- tetragonal Ni2Fe2YCaGe2Si2 (P-4m2, No. 115): r2SCAN magnetic moment 0.00 Bohr magnetons per atom
- hexagonal CuNb2C (P63/mmc, No. 194): r2SCAN magnetic moment 0.00 Bohr magnetons per atom
- tetragonal Ni2MnTiSb2 (I-42d, No. 122): PBE magnetic moment 0.00 Bohr magnetons per atom
- tetragonal TaAlLi2O5 (P4/nmm, No. 129): r2SCAN+D4 magnetic moment 0.00 Bohr magnetons per atom
- orthorhombic RhMn3 (Pmma, No. 51): r2SCAN magnetic moment 0.00 Bohr magnetons per atom
- trigonal BeTaBC (P-3m1, No. 164): PBE magnetic moment 0.00 Bohr magnetons per atom
- hexagonal Gd4CH2Se3 (P63/mmc, No. 194): PBE magnetic moment 0.00 Bohr magnetons per atom
- Co3Fe3O8 (R-3m): r2SCAN magnetic moment 0.64 Bohr magnetons per atom
- hexagonal Be4Zr3Te (P-6m2, No. 187): r2SCAN magnetic moment 0.00 Bohr magnetons per atom
- rhombohedral LuI3 (R-3, No. 148): PBE magnetic moment 0.00 Bohr magnetons per atom
- AgAu5I6 (C2/m): HSE06+D3 magnetic moment 0.00 Bohr magnetons per atom
- tetragonal FeSi2 (P4/mmm, No. 123): r2SCAN+rVV10 magnetic moment 0.05 Bohr magnetons per atom
- tetragonal ScTm2As2 (P4/mbm, No. 127): PBE (remark: 4f moments left out) magnetic moment 0.00 Bohr magnetons per atom
- monoclinic Fe3Li2NaO6 (C2/m, No. 12): r2SCAN magnetic moment 0.00 Bohr magnetons per atom
- tetragonal Ga2Mn2Th (I4/mmm, No. 139): r2SCAN magnetic moment 0.00 Bohr magnetons per atom
- trigonal Os2Sr2Ba2O9 (P321, No. 150): r2SCAN magnetic moment 0.00 Bohr magnetons per atom
- cubic BiYRa2O6 (Fm-3m, No. 225): r2SCANh magnetic moment 0.00 Bohr magnetons per atom
- orthorhombic TaTl2RbS4 (Ama2, No. 40): r2SCAN magnetic moment 0.00 Bohr magnetons per atom
- CdCl2-type CoCl2 (R-3m): r2SCAN+U+rVV10 magnetic moment 0.00 Bohr magnetons per atom
- EuIrCu (Imma): PBE magnetic moment 2.23 Bohr magnetons per atom
- monoclinic AuRbBr4 (P21/c, No. 14): r2SCAN magnetic moment 0.00 Bohr magnetons per atom
- dittmarite-type KNiPO4·H2O: r2SCAN+U magnetic moment 0.00 Bohr magnetons per atom
- tetragonal NaBF4 (I-42m, No. 121): r2SCAN magnetic moment 0.00 Bohr magnetons per atom
- MnSO4 (Cmcm): r2SCAN+U+rVV10 magnetic moment 0.00 Bohr magnetons per atom
- NbVGeC (P-3m1): r2SCAN magnetic moment 0.00 Bohr magnetons per atom
- Cr2TiO8 (C2/m): r2SCAN+U magnetic moment 0.00 Bohr magnetons per atom
- monoclinic LiBO2 (P21, No. 4): r2SCANh magnetic moment 0.00 Bohr magnetons per atom
- trigonal Li7O2F3 (P3m1, No. 156): r2SCAN magnetic moment 0.00 Bohr magnetons per atom
- orthorhombic Rh6Ca2B3 (Pmm2, No. 25): r2SCAN magnetic moment 0.00 Bohr magnetons per atom
- triclinic CoAgNa3O4 (P1, No. 1): r2SCAN magnetic moment 0.00 Bohr magnetons per atom
- rhombohedral Au3KS2 (R-3m, No. 166): HSEsol magnetic moment 0.00 Bohr magnetons per atom
- cubic CoVTi2 (Fm-3m, No. 225): r2SCAN magnetic moment 0.46 Bohr magnetons per atom